- tetragonal Ca2PtRh3Sn4 [P-4m2], neutral Rh vacancy (5-fold site), 30-atom cell, from the pure elements: DFT-PBEsol formation energy 0.9 eV
- AlCoFe4, (110)-oriented slab, about 8 Å thick, with In for the outermost Al: DFT-HSE06 work function 4.6 eV